Sulfur substituting for oxygen in β-gallium(III) oxide (charge +3, spin 1/2, on the O site with 3 Ga at a mean 1.91 Å, about C1 symmetry, nucleus: O with 3 Ga at 1.86 to 1.98 Å, 2.7 Å from the atom with the most spin) was studied in PBEsol on HSE06 geometries (remark: this charge is never the stable one), where its isotropic ¹⁷O hyperfine coupling a equals -14.3 MHz, its axial ¹⁷O hyperfine coupling b (A∥ = a + 2b) equals -14.8 MHz, its quadrupole coupling eQVzz/h of ¹⁷O equals 3.67 MHz and its net spin on the atom (in its Voronoi cell) equals 0.096 electrons.